DFT results

Ru2Be (P-3m1)
functional: r²SCAN
ΔHf: 0.10 eV atom⁻¹

Li2Mg3Mo5N10 (R3m)
functional: r²SCAN
ΔHf: -0.92 eV atom⁻¹

CaTc2O8 (P-3m1)
functional: r²SCAN
ΔHf: -1.94 eV atom⁻¹

ZrPo2 (P-3m1)
functional: r2SCAN+D4
ΔHf: -0.76 eV atom⁻¹

Ta10MoB4C9 (P-3m1)
functional: r²SCAN
ΔHf: -0.63 eV atom⁻¹

NaLa12Sn2VO24 (R3)
functional: r²SCAN
ΔHf: -3.23 eV atom⁻¹

AgPdO2 (I41/amd)
functional: r²SCAN
ΔHf: -0.38 eV atom⁻¹

Ba3Lu2Cu2O5Te2 (I4/mmm)
functional: SCAN
ΔHf: -2.52 eV atom⁻¹

GeS (P3m1)
functional: r2SCAN+rVV10
ΔHf: -0.21 eV atom⁻¹
expt.: GeS (Pnma): formation enthalpy -69 kJ/mol (298 K)

LiAs3O8 (C2/m)
functional: r2SCAN+rVV10
ΔHf: -1.45 eV atom⁻¹

NaAgMgSiO4 (Pc)
functional: r²SCAN
ΔHf: -2.31 eV atom⁻¹

SiO(SO4) (P212121)
functional: r²SCAN
ΔHf: -1.88 eV atom⁻¹

Mo6Ga2Ge7 (R-3)
functional: r²SCAN
ΔHf: 0.06 eV atom⁻¹

TaSbO4F2 (C2/m)
functional: r²SCAN
ΔHf: -2.48 eV atom⁻¹

sapphire (Al2O3)
functional: GGA-PBEsol
ΔHf: -3.10 eV atom⁻¹
expt.: formation enthalpy -1675.7 kJ/mol (corundum, single crystal, 298.15 K, combustion calorimetry)

TaIr4Si (P21/m)
functional: r²SCAN
ΔHf: -0.64 eV atom⁻¹